DFT results

Within r2SCAN+SOC, NaTh in Cmmm (remark: doubtful: the cell and its end members may not have kept one structure) is found to have an energy of mixing from Th and Na in the Fm-3m structure of 354.2 meV/atom.